Q: What does r2SCAN give for tetragonal Mn2PdGa in P4/nmm, no. 129?
A: The calculated band gap is 0.00 eV.